Computed values

Compound & Space group & Case & Theory & Remark & Result \\
\hline
FeB$_{2}$ & Pnma & at a pressure of 10 GPa & r2SCAN meta-GGA & - & lattice constant a 4.741 Å; lattice constant b 4.738 Å; lattice constant c 3.673 Å; density 6.236 g/cm³; mean distance to the nearest neighbour 1.813 Å; shortest distance from B to its first shell of neighbours 1.720 Å \\
InZn$_{3}$ScO$_{6}$ & R3m & - & r2SCAN meta-GGA & - & mean electron mass 0.32 electron masses \\
ZnAl2Se4 & I-42m & - & r2SCAN meta-GGA & without LO-TO splitting & top optical phonon 408 cm⁻¹ \\
W6PtGa & Pm-3 & - & HSE06 hybrid DFT & doubtful & density of states within about 0.2 eV of the Fermi level 0.274 states/eV per atom \\